First-principles data

We ran harmonic transition-state theory on RPBE//rev-vdW-DF2 on the reaction Al(N(CH3)2)(CH3)2* → Al(CH3)2* + N(CH3)2* on Mo(321) and found that its log10 of the forward rate constant in s⁻¹ at 200 °C is 12.7, its log10 of the forward rate constant in s⁻¹ at 300 °C is 12.8, its log10 of the forward rate constant in s⁻¹ at 400 °C is 12.8, its lg(k_rev/s⁻¹) at 300 °C, site-normalised, unit coverages is 3.6 and its log10 of the reactive sticking probability at 300 °C is 0.0.
We ran ωB97X-D3(BJ) on the transition state of the gas-phase oxidative addition IrCl(CO)2 + SiH2Cl2 → Ir(SiH2Cl)Cl2(CO)2 (singlet path) and found that its breaking Si–Cl bond length is 2.27 angstrom, its Si-Cl Mayer bond order (breaking bond) is 0.75, its Ir-Si distance (forming bond) is 2.54 angstrom, its Mayer bond order of the developing iridium–silicon bond is 0.55, its Ir-Cl distance (forming bond) is 2.37 angstrom and its Mayer bond order of the developing iridium–chlorine bond is 0.49.